First-principles data

Formula, Space group, System, Method, Remark, Result
LiHfNO, Pmmn, -, PBEsol, -, calculated minimum direct band gap 1.828 eV
ordered Ga0.25In0.75P0.75Sb0.25, Cm, -, HSE06, -, volume per atom 26 Å³/atom
Rb2LiTlI4, P2/m, -, PBEsol, -, volume per atom 41 Å³/atom
Zr4Mo, I4/m, -, PBEsol, -, K0 105 GPa
Heusler NbRu2Al, -, +0.8% uniaxial strain along [001], r2SCAN, -, calculated bandgap 0.0 eV
La2YGe, P4/mmm, -, SCAN+rVV10, -, volume per atom 27 Å³/atom
MgAgCl3, R-3, +3% biaxial strain in the (0001) plane, r2SCAN0, -, calculated minimum direct band gap 5.787 eV
BaGaAlTe4, P4/nbm, -, PBEsol, -, hole effective mass mh* harmonically averaged over directions 0.290 m₀; isotropic shear modulus μ (Hill approximation) 14.20 GPa; aggregate Young's modulus Y (VRH) 35.78 GPa; elastic stiffness coefficient c11 38.33 GPa; elastic stiffness coefficient c12 15.67 GPa
Fe3Ni, P6_3/mmc, -, r2SCAN, not the ground state, volume per atom 12 Å³/atom
K2SeCl4, I4/mmm, -, PBEsol, -, lowest ω_opt(Γ) (< 0 if imaginary) 50.27 1/cm; mean clamped-ion dielectric constant 3.107; isotropically averaged refractive index n(λ → ∞) 1.763; extraordinary minus ordinary refractive index -0.330
TlPbGaBr6, P3, -, PBEsol, without LO-TO splitting, highest-frequency Γ mode without LO–TO splitting 182 1/cm
PbS2, I4/mcm, -, ωB97X, -, volume per atom 25 Å³/atom
TiCoAgCu, P4mm, at 6 GPa, PBEsol, -, volume per atom 13 Å³/atom
TaNb2Mo2Rh, I4mm, at 4 GPa, r2SCAN+SOC, -, volume per atom 16 Å³/atom
KNaCu2Se2, P-3m1, -2% biaxial strain in the (0001) plane, HSE06, -, volume per atom 22 Å³/atom
ordered Sn0.6Ge0.4S2, P-3m1, -, r2SCAN+rVV10, -, CBM effective mass 0.55 m₀